- β-Si3N4 in P63/m, Y on Si's site, charge -1: r2SCAN meta-GGA separation between the yttrium atom and each of its 2 nearest nitrogen atoms 2.10 Å, force constant k of the Y–N stretch (2 nearest N atoms) 15.0 eV/Å², 3rd to 4th shortest Y–N interatomic distance 2.12 Å, spring constant for stretching between yttrium and the 3rd to 4th closest nitrogen atoms 13.6 eV/Å²